Ca2Mg6Zn in C2/m was studied in DFT (r2SCAN), where its states at the Fermi level equals 0.48 per eV per atom.

CaAgP3O9 in P-1 was studied in r²SCAN shifted to the HSE06 gap, where its refractive index at long wavelengths equals 1.64, its electronic permittivity equals 2.70, its refractive index at 589 nm equals 1.66, its birefringence at long wavelengths equals 0.025, its birefringence at 589 nm equals 0.026 and its Abbe number equals 72.